DFT results

r2SCAN+rVV10 predicts that a neutral C interstitial defect in MnFe₆CoB₄ (space group Cmm2, orthorhombic) (36-atom cell, chemical potentials of the pure elements) (remark: doubtful: it includes the strain energy of another functional's geometry) has a defect formation energy of 2.92 eV.
HSE12s predicts that Hg substituting for Au in V2MoAu (space group P4/mmm) (1 in 8) has a mean density of states in a window of roughly ±0.4 eV centred on EF of 0.837 states/eV per atom.
r2SCAN gives a neutral Al-on-Ag antisite in VAgAl2 (space group P4/mmm) (32-atom cell) a mean density of states in a window of roughly ±0.4 eV centred on EF of 0.509 states/eV per atom.
r2SCAN gives a neutral vacant Mo site in V₂MoSi (space group Ama2, orthorhombic) (32-atom cell, chemical potentials of the pure elements) a defect formation energy of 3.11 eV.
HISS+SOC gives a (100) film of Ni2InSn2 (about 9 Å thick ({100} on the underlying tetragonal axes), with Si for the outermost Sn) a mean density of states in a window of roughly ±0.2 eV centred on EF of 0.338 states/eV per atom.
SG4 predicts that a Mo-for-W substitution in WAl₅ (space group C2/c, monoclinic) (1 out of 6) (remark: doubtful: it includes the strain energy of another functional's geometry) has a ΔE_sub of -0.52 eV.
PET-MAD-S 1.6 (machine-learned potential) predicts that Sn₄Hg₂Se₂STe₃ (space group Pm, monoclinic) has a formation energy per atom of -0.28 eV atom⁻¹.
HSE06 gives a Si-for-O substitution (3-fold site) in strontium stannate (space group Imma, orthorhombic) (1 out of 18) a ΔE_sub of 8.23 eV.